Calculated properties

With r2SCAN+U, we obtain for MnAlAsO6 [P312] a density of 5.16 g/cc and a ΔE vs. competing phases of 61 meV/atom. Calculations on Nb9Bi [P4/nmm] with r2SCAN yield an average volume per atom of 19.4 Å^3/atom. With DD-RSH-CAM with spin-orbit coupling, we obtain for AgMg2GaSe4 [I-42m] a calculated band gap of 3.14 eV. With r2SCAN with independent particles and HSE06's gap, where absorption reaches 1 per μm, we obtain for Na2Tl12TiNb6O24 [C2/m] (remark: 0.32 eV above the gap) an optical absorption edge taken at α = 1 μm⁻¹ of 3.63 eV. With r2SCAN+U, we obtain for rutile molybdenum dioxide [P4_2/mnm] a max. atomic moment of 1.24 μB, a μ_0M_s of 0.67 T, an abs((N_↑ − N_↓)/(N_↑ + N_↓)) at E_F of 100 % and a lowest energy among non-FM spin configurations, referenced to FM of 95.5 meV per magnetic atom. Calculations on Hg3ZnS4 [I-42m] (temperature: 300) with derived from AMSET without the carriers' screening of phonons (r2SCAN's bands fitted to HSE06's, with spin-orbit coupling), and from the phonons' Boltzmann equation (r2SCAN+rVV10) yield a p-type zT_max at 600 K with κ_lat extrapolated from 300 K of 1.43. Calculations on In8AsP7 [F-43m] with r2SCAN+rVV10 yield a bulk modulus B of 69 GPa. Calculations on CrNbO4 (chromium niobate) [Pbcn] with PBEsol+U (remark: without LO-TO splitting) yield an ω_max(Γ) of 813 cm⁻¹. With r2SCAN, we obtain for V2O5 (vanadium(V) oxide) [P4/n] a density of 3.41 g/cc, a ΔE vs. competing phases of -67 meV/atom and an E_coh per atom of 5.84 eV/atom. Experimentally, V2O5 (Pmmn) has a density of 3.357 g/cm³ and a cohesive energy of 5.6292 eV per atom (0 K). With HSE06, we obtain for MgGa2GeN4 [I-42m] a calculated lowest direct bandgap of 3.43 eV and a calculated band gap including spin-orbit coupling of 3.43 eV. Calculations on FeSbO4 [Cmmm] (temperature: 300, grain: 20) with Boltzmann equation in r2SCAN+U yield a r2SCAN+U BTE mode-averaged phonon linewidth normalized by frequency at 300 K of 0.98 % and a coherence fraction κ_C/κ_L at 300 K (r2SCAN+U, BTE) of 0.78 %. With r2SCAN+U, we obtain for Hg2Ni3TeO8 [C2/m] a calculated band gap of 1.40 eV. Calculations on NiO2 (nickel dioxide) [Fd-3m] (temperature: 300) with Boltzmann equation in the hybrid HSE06 yield an orientation-averaged phonon thermal conductivity at 300 K calculated with the HSE06 hybrid functional of 100.4 W/(m·K), a κ_L along the lowest-κ direction at 300 K (HSE06, BTE) of 100.43 W/(m·K), an anisotropy factor κ_lat(max)/κ_lat(min) at T = 300 K from the BTE with the HSE06 hybrid functional of 1.00, a mean relative phonon linewidth at 300 K (BTE, HSE06) of 0.16 % and a proportion of lattice thermal conductivity due to interband phonon tunnelling at 300 K (Boltzmann transport, HSE06) of 0.55 %. Calculations on Hg2CdZnS4 [Pmn2_1] with r2SCAN+rVV10 yield a ΔE_f of -0.53 eV/atom. Calculations on NaSnTe2 [R-3m] with r2SCAN+rVV10 yield a G of 19 GPa and an elastic modulus (E) of 47 GPa. Calculations on Ti3Rh3Si2P [P-6] with r2SCAN+rVV10 yield a ΔE_f of -1.09 eV/atom.